crystal & symmetry & system & method & result & expt. \\
\hline
NaSrPtH$_{6}$ & F$\bar{4}$3m, cubic & - & PBEsol & density 5.10 g/cm^3; Fermi-level density of states 0.13 per eV per atom & - \\
LiRh6Si4 & P-6m2 & - & r²SCAN & density 7.96 g/cm^3; energy relative to competing phases 56 meV atom⁻¹; atomisation energy per atom 5.62 eV per atom; Fermi-level density of states 0.38 per eV per atom & - \\
NaBrCl$_{4}$ & I4/mcm, tetragonal & - & r²SCAN & density 2.62 g/cm^3; atomisation energy per atom 1.96 eV per atom & - \\
Ac$_{3}$GeBr$_{3}$ & Pm$\bar{3}$m, cubic & - & r²SCAN+rVV10 & density 6.51 g/cm^3; energy relative to competing phases 86 meV atom⁻¹; atomisation energy per atom 4.47 eV per atom; Fermi-level density of states 0.37 per eV per atom & - \\
strontium orthoborate (Sr$_{3}$(BO$_{3}$)$_{2}$) & R$\bar{3}$c, rhombohedral & - & r²SCAN+rVV10 & density 4.33 g/cm^3; energy relative to competing phases -87 meV atom⁻¹; atomisation energy per atom 6.38 eV per atom & - \\
K$_{2}$ZnOsO$_{6}$ & Fm$\bar{3}$m, cubic & - & r²SCAN & density 5.77 g/cm^3; energy relative to competing phases 64 meV atom⁻¹; atomisation energy per atom 4.30 eV per atom & - \\
CsNaPdBr$_{6}$ & F$\bar{4}$3m, cubic & no spin & r²SCAN+rVV10 & density 3.99 g/cm^3; atomisation energy per atom 2.62 eV per atom & - \\
Na$_{2}$BeI$_{4}$ & Pnma, orthorhombic & - & r²SCAN+rVV10 & density 3.86 g/cm^3; energy relative to competing phases 15 meV atom⁻¹; atomisation energy per atom 2.81 eV per atom & - \\
SnB2O3F2 & P31m & - & r²SCAN+rVV10 & density 4.60 g/cm^3; energy relative to competing phases -32 meV atom⁻¹; atomisation energy per atom 5.87 eV per atom & - \\
Zr$_{2}$Al & I4/mcm, tetragonal & - & r²SCAN & density 5.51 g/cm^3; energy relative to competing phases 47 meV atom⁻¹; atomisation energy per atom 5.35 eV per atom; Fermi-level density of states 0.94 per eV per atom & Zr2Al (phase not stated): density 5.654 g/cm³ (X-ray density) \\
Zn$_{5}$Sb$_{2}$Br$_{4}$ & P31m, trigonal & - & r²SCAN+rVV10 & density 4.42 g/cm^3; energy relative to competing phases 54 meV atom⁻¹; atomisation energy per atom 2.33 eV per atom & - \\
CeRu3B2 & P6/mmm & - & r²SCAN & density 9.79 g/cm^3; energy relative to competing phases -23 meV atom⁻¹; atomisation energy per atom 6.41 eV per atom; Fermi-level density of states 0.65 per eV per atom & - \\
β-tellurium monoiodide & - & - & r²SCAN+rVV10 & density 5.34 g/cm^3; energy relative to competing phases 42 meV atom⁻¹; atomisation energy per atom 2.03 eV per atom & density 5.57 g/cm³ (β, single crystal, observed density, direct density measurement) \\
Rb$_{2}$NiP$_{2}$ & Cmcm, orthorhombic & - & r²SCAN+rVV10 & density 3.70 g/cm^3; energy relative to competing phases -37 meV atom⁻¹; atomisation energy per atom 3.30 eV per atom & - \\
BaGa2Ge2 & I4/mmm & - & PBE & density 5.96 g/cm^3; energy relative to competing phases 24 meV atom⁻¹; atomisation energy per atom 3.31 eV per atom; Fermi-level density of states 0.29 per eV per atom & - \\
HgPtS$_{2}$ & C2/m, monoclinic & - & r²SCAN+rVV10 & density 8.93 g/cm^3; energy relative to competing phases 54 meV atom⁻¹; atomisation energy per atom 3.59 eV per atom & - \\